DFT results

Q: What does DFT-PBE give for γ-LiAlO2?
A: The me* is 0.48 m₀.

Task: estimate the PBE+D3(BJ) result for monoclinic Bi4S4BrCl3 (space group #6).
Answer: me* 0.48 m₀

Task: estimate the PBE+D3(BJ) result for Sn3S5Se (space group R3).
Answer: me* 0.37 m₀

Task: estimate the r²SCAN+D4 result for a 2D form of hexagonal InGaS2 (space group #186) (4L).
Answer: me* 0.23 m₀

Q: What does DFT-PBE give for orthorhombic SnGeSSe (space group #26)?
A: The me* is 0.31 m₀.

Task: estimate the DFT-PBEsol result for a 2D form of Zr4S6TeSe (remark: doubtful: the gap is so narrow that the bands may be inverted).
Answer: me* 0.40 m₀

Q: What does DFT-PBEsol give for monoclinic Sc5InN6 (space group #12)?
A: The me* is 0.25 m₀.

Task: estimate the DFT-PBEsol result for monoclinic Tl2SrPbI6 (space group #12).
Answer: me* 0.33 m₀

Q: What does DFT-PBEsol give for monoclinic Li3GaAlInO6 (space group #8)?
A: The me* is 0.44 m₀.

Q: What does DFT-PBEsol give for triclinic BiSbAsPO10 (space group #1)?
A: The me* is 0.85 m₀.

Task: estimate the rev-vdW-DF2 result for rhombohedral MoS2.
Answer: me* 0.67 m₀
In experiments on MoS2 (P63/mmc), the electron mass is 0.85 m_e (approximate, electron-doped surface layer, density of order 1e13 cm-2, ARPES).

Q: What does DFT (LDA) give for a 2D form of 3R-MoSSe (space group #160) (3L)?
A: The me* is 0.54 m₀.

Task: estimate the DFT-PBE result for tetragonal InGa4AsP4 (space group #82).
Answer: me* 0.09 m₀

Task: estimate the PBEsol+D3(BJ) result for trigonal MgCdZn2O4 (space group #156).
Answer: me* 0.16 m₀

Task: estimate the DFT-r2SCAN result for NaAg3I4 (space group P-43m).
Answer: me* 0.25 m₀

Task: estimate the PBE+D3(BJ) result for monoclinic Sb4SeS3I4 (space group #6).
Answer: me* 0.41 m₀